Compound & Case & Functional & Remark & Result \\
\hline
polar orthorhombic (Pca21) Hf$_{0.5}$Zr$_{0.5}$O$_2$ with Pb on 9.38% of the cation sites and compensating vacancies on 4.69% of the O sites & stress-free, one quasi-random Zr15Hf14Pb3O61 cell, single domain, axis 1 the long one and 3 along the polarization as counted from fluorite & r2SCAN+rVV10 & not checked against measurements & stiffness matrix element C11 314 GPa; stiffness matrix element C22 297 GPa; stiffness matrix element C33 318 GPa; stiffness matrix element C23 95 GPa; stiffness matrix element C13 90 GPa; stiffness matrix element C12 108 GPa \\
wurtzite GaN alloyed with B at 4.17% of the cation sites & (0001) film at +3% biaxial strain, one quasi-random Ga46B2N48 cell, single domain & LDA & not checked against measurements & stiffness matrix element C11 319 GPa; stiffness matrix element C12 93 GPa; stiffness matrix element C13 89 GPa; stiffness matrix element C33 358 GPa; stiffness matrix element C44 102 GPa \\
zinc- and titanium-codoped wurtzite GaN, with 8.33% and 8.33% of cation sites occupied, respectively & stress-free, one quasi-random Ga40Zn4Ti4N48 cell, single domain & r2SCAN & not checked against measurements & stiffness matrix element C11 336 GPa; stiffness matrix element C12 135 GPa; stiffness matrix element C13 103 GPa; stiffness matrix element C33 353 GPa; stiffness matrix element C44 88 GPa \\
polar orthorhombic (Pca21) Hf$_{0.5}$Zr$_{0.5}$O$_2$ & (111) film at -3% biaxial strain, one quasi-random Hf16Zr16O64 cell, single domain, axis 1 the long one and 3 along the polarization as counted from fluorite & r2SCAN+rVV10 & not checked against measurements & stiffness matrix element C11 463 GPa; stiffness matrix element C22 425 GPa; stiffness matrix element C33 386 GPa; stiffness matrix element C23 142 GPa; stiffness matrix element C13 148 GPa; stiffness matrix element C12 199 GPa \\
charge-compensated Y/Sc co-doped polar orthorhombic Hf$_{0.5}$Zr$_{0.5}$O$_2$ (Pca2_1) with Y on 3.12% and Sc on 3.12% of cation sites and vacancies on 1.56% of O sites & stress-free, one quasi-random Hf15Zr15YScO63 cell, single domain, axis 1 the long one and 3 along the polarization as counted from fluorite & PBEsol & not checked against measurements & stiffness matrix element C11 363 GPa; stiffness matrix element C22 375 GPa; stiffness matrix element C33 372 GPa; stiffness matrix element C23 128 GPa; stiffness matrix element C13 116 GPa; stiffness matrix element C12 147 GPa \\
polar orthorhombic (Pca21) Hf0.75Zr0.25O2 with uncompensated vacancies on 3.12% of the O sites & stress-free, one quasi-random Hf24Zr8O62 cell, single domain, axis 1 the long one and 3 along the polarization as counted from fluorite & HSE06 & not checked against measurements & stiffness matrix element C11 369 GPa; stiffness matrix element C22 403 GPa; stiffness matrix element C33 382 GPa; stiffness matrix element C23 127 GPa; stiffness matrix element C13 105 GPa; stiffness matrix element C12 143 GPa \\
polar orthorhombic (Pca21) HfO2 with Ti on 12.5% of the cation sites & (001) film at 0% biaxial strain, one quasi-random Hf28Ti4O64 cell, single domain, axis 1 the long one and 3 along the polarization as counted from fluorite & r2SCAN+rVV10 & not checked against measurements & stiffness matrix element C11 332 GPa; stiffness matrix element C22 401 GPa; stiffness matrix element C33 390 GPa; stiffness matrix element C23 119 GPa; stiffness matrix element C13 80 GPa; stiffness matrix element C12 120 GPa \\
Pca21-phase ZrO$_2$ with silicon on 6.25% of its cation sites and charge-uncompensated vacancies on 3.12% of its O sites & stress-free, one quasi-random Zr30Si2O62 cell, single domain, axis 1 the long one and 3 along the polarization as counted from fluorite & r2SCAN & not checked against measurements & stiffness matrix element C11 309 GPa; stiffness matrix element C22 368 GPa; stiffness matrix element C33 373 GPa; stiffness matrix element C23 129 GPa; stiffness matrix element C13 100 GPa; stiffness matrix element C12 120 GPa \\
Sc- and F-doped o-HfO$_2$ (Pca2₁), Sc on 6.25% of cation sites and F on 3.12% of anion sites & stress-free, one quasi-random Hf30Sc2O62F2 cell, single domain, axis 1 the long one and 3 along the polarization as counted from fluorite & PBEsol & not checked against measurements & stiffness matrix element C11 383 GPa; stiffness matrix element C22 389 GPa; stiffness matrix element C33 385 GPa; stiffness matrix element C23 129 GPa; stiffness matrix element C13 114 GPa; stiffness matrix element C12 148 GPa \\
wurtzite ZnO alloyed with Be at 25% of the cation sites & (0001) film at -2% biaxial strain, one quasi-random Zn36Be12O48 cell, single domain & r2SCAN+rVV10 & not checked against measurements; linear only in small strains & stiffness matrix element C11 256 GPa; stiffness matrix element C12 146 GPa; stiffness matrix element C13 121 GPa; stiffness matrix element C33 275 GPa; stiffness matrix element C44 47 GPa \\
wurtzite-type Al$_{0.75}$Sc$_{0.25}$N containing Zr at 6.25% of cation sites and charge-balancing cation vacancies at 2.08% of cation sites & (0001) film at 0% biaxial strain, one quasi-random Al32Sc12Zr3N48 cell, single domain & PBEsol & not checked against measurements & stiffness matrix element C11 286 GPa; stiffness matrix element C12 150 GPa; stiffness matrix element C13 126 GPa; stiffness matrix element C33 193 GPa; stiffness matrix element C44 100 GPa \\
wurtzite AlN with Dy on 4.17% of the cation sites & stress-free, one quasi-random Al46Dy2N48 cell, single domain & HSE06 & not checked against measurements & stiffness matrix element C11 381 GPa; stiffness matrix element C12 139 GPa; stiffness matrix element C13 114 GPa; stiffness matrix element C33 354 GPa; stiffness matrix element C44 114 GPa \\
polar orthorhombic (Pca21) Hf$_{0.5}$Zr$_{0.5}$O$_2$ with B on 12.5% of the cation sites and compensating vacancies on 3.12% of the O sites & stress-free, one quasi-random Hf14Zr14B4O62 cell, single domain, axis 1 the long one and 3 along the polarization as counted from fluorite & PBEsol & not checked against measurements & stiffness matrix element C11 290 GPa; stiffness matrix element C22 289 GPa; stiffness matrix element C33 334 GPa; stiffness matrix element C23 97 GPa; stiffness matrix element C13 95 GPa; stiffness matrix element C12 96 GPa \\
wurtzite Al$_{0.67}$Sc$_{0.33}$N alloyed with Ga at 8.33% of the cation sites & (0001) film at +3% biaxial strain, one quasi-random Al28Sc16Ga4N48 cell, single domain & r2SCAN & not checked against measurements & stiffness matrix element C11 282 GPa; stiffness matrix element C12 128 GPa; stiffness matrix element C13 125 GPa; stiffness matrix element C33 150 GPa; stiffness matrix element C44 120 GPa \\
Ce-doped Pca21 ZrO$_2$, 12.5% of cation sites, with (010)-layered dopants occupying adjacent cation planes in sequence & stress-free, Zr28Ce4O64 cell, single domain, axis 1 the long one and 3 along the polarization as counted from fluorite & HSE06 & not checked against measurements & stiffness matrix element C11 318 GPa; stiffness matrix element C22 397 GPa; stiffness matrix element C33 395 GPa; stiffness matrix element C23 137 GPa; stiffness matrix element C13 103 GPa; stiffness matrix element C12 127 GPa \\
wurtzite GaN with Zn on 16.7% of the cation sites and Hf on 16.7% of the cation sites & (0001) film at -2% biaxial strain, one quasi-random Ga32Zn8Hf8N48 cell, single domain & PBEsol & not checked against measurements & stiffness matrix element C11 302 GPa; stiffness matrix element C12 149 GPa; stiffness matrix element C13 120 GPa; stiffness matrix element C33 309 GPa; stiffness matrix element C44 66 GPa \\